sapphire (Al<sub>2</sub>O<sub>3</sub>), complex formed by La on the Al site and Cu at an interstitial site, charge +3, spin 1, about C1 symmetry, nucleus: O with 1 Cu at 1.91 Å and 4 Al at 1.95 to 2.11 Å, 1.91 Å from the atom with the most spin
functional: r2SCAN on HSE06 geometries
remark: in a test radical the isotropic part was over 25% off the all-electron value
¹⁷O isotropic hyperfine coupling constant: -22.4 MHz
anisotropic ¹⁷O hyperfine coupling constant b (A∥ = a + 2b): -15.7 MHz

monoclinic HfO<sub>2</sub> (space group P2<sub>1</sub>/c), complex formed by Sr on the Hf site and Ta on the Hf site, charge 0, spin 1/2, about C1 symmetry, nucleus: O with 2 Hf at 2.03 to 2.09 Å, 1 O at 2.08 Å and 1 Sr at 2.37 Å, with the most spin
functional: r2SCAN on HSE06 geometries
remark: in a test radical the isotropic part was over 25% off the all-electron value
¹⁷O isotropic hyperfine coupling constant: -82.0 MHz
anisotropic ¹⁷O hyperfine coupling constant b (A∥ = a + 2b): -85.3 MHz

monoclinic ZrO<sub>2</sub> (space group P2<sub>1</sub>/c), Tc on the Zr site, charge +1, spin 1, about C1 symmetry, nucleus: O with 1 Tc at 2.13 Å, 3 Zr at 2.20 to 2.31 Å and 1 O at 2.42 Å, 2.13 Å from the atom with the most spin
functional: PBEsol on HSE06 geometries
¹⁷O isotropic hyperfine coupling constant: 0.67 MHz
anisotropic ¹⁷O hyperfine coupling constant b (A∥ = a + 2b): 2.44 MHz
¹⁷O C<sub>Q</sub>: -3.91 MHz
spin density integrated over the atom's Voronoi cell: 0.013 electrons

MgO (space group Fm-3m), F on O's site next to Sc on Mg's site, charge 0, spin 1, about Cs symmetry, nucleus: O with 5 Mg at 2.02 to 2.14 Å and 1 Sc at 2.19 Å, 2.19 Å from the atom with the most spin, mean of 2 alike
functional: HSE06
remark: the ground state is unsure
¹⁷O isotropic hyperfine coupling constant: -24.0 MHz
anisotropic ¹⁷O hyperfine coupling constant b (A∥ = a + 2b): -3.08 MHz
¹⁷O C<sub>Q</sub>: -0.89 MHz
asymmetry parameter η: 0.45
spin density integrated over the atom's Voronoi cell: 0.060 electrons
PAW-sphere s spin population of the atom: 0.005 electrons

rutile GeO2 (space group P42/mnm), Ni on Ge's site, charge -1, spin 1/2, about D2h symmetry, nucleus: O with 2 Ge at 1.85 to 1.88 Å and 1 Ni at 1.88 Å, 1.88 Å from the atom with the most spin, mean of 4 alike
functional: r2SCAN on HSE06 geometries
remark: in a test radical the isotropic part was over 25% off the all-electron value
¹⁷O isotropic hyperfine coupling constant: -13.6 MHz
anisotropic ¹⁷O hyperfine coupling constant b (A∥ = a + 2b): 1.06 MHz

beta-Ga2O3 (space group C2/m), Mg on Ga's site next to Mg on Ga's site, charge +1, spin 3/2, on the Ga site with 6 O at a mean 2.00 Å and the Ga site with 6 O at a mean 2.00 Å, about C1 symmetry, nucleus: O with 2 Ga at 1.91 to 2.10 Å and 1 Mg at 2.14 Å, 3.15 Å from the atom with the most spin
functional: HSE06
¹⁷O isotropic hyperfine coupling constant: -17.5 MHz
anisotropic ¹⁷O hyperfine coupling constant b (A∥ = a + 2b): -43.2 MHz
¹⁷O C<sub>Q</sub>: -14.0 MHz
asymmetry parameter η: 0.43
spin density integrated over the atom's Voronoi cell: 0.877 electrons
PAW-sphere s spin population of the atom: 0.013 electrons